We ran DD-PBE0 on HSE06 geometries on a vacancy of O in HfZrO4 (space group Pc) (polar orthorhombic phase, Hf and Zr in alternate (001) planes, charge -1, spin 1/2, on the O site with 2 Hf and 2 Zr at a mean 2.19 Å, about C1 symmetry, nucleus: Hf with 6 O at 2.05 to 2.21 Å, 3.26 Å from the atom with the most spin) (remark: hardly checked against measurements for such a metal; the isotropic part lacks core polarization) and found that its A$_{iso}$(¹⁷⁷Hf) is -7.48 MHz and its axial part (A∥ − A$_{iso}$)/2 of the ¹⁷⁷Hf hyperfine tensor is 3.83 MHz.
When $\mathrm{Si_{Hf}}$-$\mathrm{V_{O}}$ in monoclinic HfO$_{2}$ (charge -1, spin 1/2, on the O site with 3 Hf at a mean 2.08 Å, about C1 symmetry, nucleus: Hf with 6 O at 2.02 to 2.20 Å, 3.42 Å from the atom with the most spin) is calculated with r2SCAN on HSE06 geometries (remark: the isotropic part lacks core polarization), the A$_{iso}$(¹⁷⁷Hf) is 26.1 MHz and the axial part (A∥ − A$_{iso}$)/2 of the ¹⁷⁷Hf hyperfine tensor is 1.97 MHz.
When $\mathrm{V_{O}}$ in hafnon (HfSiO$_{4}$) (charge -3, spin 1/2, about Cs symmetry, nucleus: Hf with 8 O at 2.09 to 2.38 Å, 5.79 Å from the atom with the most spin) is calculated with DD-PBE0 on HSE06 geometries (remark: hardly checked against measurements for such a metal; the state is in doubt; the orbital term is left out, and may be large; the isotropic part lacks core polarization), the A$_{iso}$(¹⁷⁷Hf) is -5.28 MHz and the axial part (A∥ − A$_{iso}$)/2 of the ¹⁷⁷Hf hyperfine tensor is -0.30 MHz.